Computed values

Within r2SCAN+U, Fe3CrV4O16 [#5] is found to have a shear modulus of 55.7 GPa, a Young's modulus of 149 GPa, a Poisson ratio of 0.34, a density of 3.90 g/cm³, a hydrostatic bulk modulus of 149 GPa and a universal anisotropy index of 0.51.

VWRh2 [#123] was studied in r²SCAN, where its shear modulus equals 128 GPa, its Young's modulus equals 333 GPa, its Poisson ratio equals 0.31, its density equals 13.1 g/cm³, its hydrostatic bulk modulus equals 285 GPa and its universal anisotropy index equals 1.4.

Within r²SCAN, Sr2RhGa3 [P63/mmc] is found to have a shear modulus of 38.6 GPa, a Young's modulus of 94.8 GPa, a Poisson ratio of 0.23, a density of 6.31 g/cm³, a hydrostatic bulk modulus of 54.5 GPa and a universal anisotropy index of 0.42.

C5H3AgO3 [#14] was studied in r2SCAN+rVV10, where its shear modulus equals 7.9 GPa, its Young's modulus equals 21.1 GPa, its Poisson ratio equals 0.34, its density equals 2.95 g/cm³, its hydrostatic bulk modulus equals 20.6 GPa and its universal anisotropy index equals 5.0.

Within r²SCAN, V2O3(SeO3)2 [#14] is found to have a shear modulus of 27.8 GPa, a Young's modulus of 69.2 GPa, a Poisson ratio of 0.24, a density of 3.85 g/cm³, a hydrostatic bulk modulus of 37.8 GPa and a universal anisotropy index of 1.2.

LuTc2 [P63/mmc] was studied in r²SCAN, where its shear modulus equals 26.1 GPa, its Young's modulus equals 74.8 GPa, its Poisson ratio equals 0.43, its density equals 11.6 g/cm³, its hydrostatic bulk modulus equals 190 GPa and its universal anisotropy index equals 1.1.

Within r²SCAN, Pd3ZnSb8 [#148] is found to have a shear modulus of 30.8 GPa, a Young's modulus of 82.3 GPa, a Poisson ratio of 0.33, a density of 7.96 g/cm³, a hydrostatic bulk modulus of 82.8 GPa and a universal anisotropy index of 0.65.

Within r2SCAN+U, ZnNiF4 [#2] is found to have a shear modulus of 34.7 GPa, a Young's modulus of 92.1 GPa, a Poisson ratio of 0.33, a density of 4.92 g/cm³, a hydrostatic bulk modulus of 81.3 GPa and a universal anisotropy index of 0.78.

Within r²SCAN, Y2Ru [#140] is found to have a shear modulus of 23.7 GPa, a Young's modulus of 64.5 GPa, a Poisson ratio of 0.36, a density of 6.32 g/cm³, a hydrostatic bulk modulus of 78.0 GPa and a universal anisotropy index of 3.6.

Within r²SCAN, Zr3Pd4Bi4 [I-42m] is found to have a shear modulus of 38.8 GPa, a Young's modulus of 103 GPa, a Poisson ratio of 0.33, a density of 9.54 g/cm³, a hydrostatic bulk modulus of 99.8 GPa and a universal anisotropy index of 0.16.

Within r2SCAN+U, Ca3Fe2Mo2O12 [#1] is found to have a shear modulus of 77.5 GPa, a Young's modulus of 198 GPa, a Poisson ratio of 0.28, a density of 4.56 g/cm³, a hydrostatic bulk modulus of 149 GPa and a universal anisotropy index of 0.04.

La4PtTe3 [#65] was studied in r2SCAN+rVV10, where its shear modulus equals 27.0 GPa, its Young's modulus equals 70.2 GPa, its Poisson ratio equals 0.30, its density equals 7.23 g/cm³, its hydrostatic bulk modulus equals 58.4 GPa and its universal anisotropy index equals 1.2.

Within r²SCAN, Ca9Fe2N8 [#12] is found to have a shear modulus of 35.8 GPa, a Young's modulus of 88.9 GPa, a Poisson ratio of 0.24, a density of 2.98 g/cm³, a hydrostatic bulk modulus of 49.9 GPa and a universal anisotropy index of 1.3.

HfNi4Ru [#216] was studied in r²SCAN, where its shear modulus equals 104 GPa, its Young's modulus equals 269 GPa, its Poisson ratio equals 0.29, its density equals 11.4 g/cm³, its hydrostatic bulk modulus equals 212 GPa and its universal anisotropy index equals 0.06.

Within r²SCAN, Ge5Se6 [#12] is found to have a shear modulus of 22.8 GPa, a Young's modulus of 57.1 GPa, a Poisson ratio of 0.25, a density of 5.54 g/cm³, a hydrostatic bulk modulus of 37.6 GPa and a universal anisotropy index of 0.55.

Within r²SCAN, ZrPdPt2 [#123] is found to have a shear modulus of 104 GPa, a Young's modulus of 270 GPa, a Poisson ratio of 0.30, a density of 15.1 g/cm³, a hydrostatic bulk modulus of 223 GPa and a universal anisotropy index of 0.18.

La2IrPdAs2O2 [P-4m2] was studied in r²SCAN, where its shear modulus equals 35.2 GPa, its Young's modulus equals 93.9 GPa, its Poisson ratio equals 0.33, its density equals 8.48 g/cm³, its hydrostatic bulk modulus equals 92.2 GPa and its universal anisotropy index equals 0.66.

Within r²SCAN, ScGe3 [Cmcm] is found to have a shear modulus of 61.2 GPa, a Young's modulus of 149 GPa, a Poisson ratio of 0.21, a density of 5.91 g/cm³, a hydrostatic bulk modulus of 86.1 GPa and a universal anisotropy index of 0.11.

Li(O2)4 [#166] was studied in r²SCAN, where its shear modulus equals 11.2 GPa, its Young's modulus equals 28.3 GPa, its Poisson ratio equals 0.26, its density equals 2.05 g/cm³, its hydrostatic bulk modulus equals 19.2 GPa and its universal anisotropy index equals 0.39.

body-centered tetragonal lithium nitridoborate was studied in r²SCAN, where its shear modulus equals 45.3 GPa, its Young's modulus equals 113 GPa, its Poisson ratio equals 0.24, its density equals 1.79 g/cm³, its hydrostatic bulk modulus equals 69.8 GPa and its universal anisotropy index equals 0.23. In the lab, Li3BN2 (α, tetragonal, P42212) shows a density of 1.747 g/cm³ (calculated from X-ray cell).

Within r²SCAN, SrScPuO6 [#163] is found to have a shear modulus of 37.7 GPa, a Young's modulus of 98.8 GPa, a Poisson ratio of 0.31, a density of 5.73 g/cm³, a hydrostatic bulk modulus of 76.1 GPa and a universal anisotropy index of 1.1.

Within r²SCAN, FePt3Cu2 [#65] is found to have a shear modulus of 77.3 GPa, a Young's modulus of 207 GPa, a Poisson ratio of 0.34, a density of 15.6 g/cm³, a hydrostatic bulk modulus of 215 GPa and a universal anisotropy index of 1.0.

Within r²SCAN, CuZn2MnSe4 [#121] is found to have a shear modulus of 18.9 GPa, a Young's modulus of 51.4 GPa, a Poisson ratio of 0.36, a density of 5.21 g/cm³, a hydrostatic bulk modulus of 62.7 GPa and a universal anisotropy index of 1.1.

Within r²SCAN, Hf3Zn2Ga4 [#12] is found to have a shear modulus of 80.4 GPa, a Young's modulus of 199 GPa, a Poisson ratio of 0.24, a density of 10.5 g/cm³, a hydrostatic bulk modulus of 127 GPa and a universal anisotropy index of 0.33.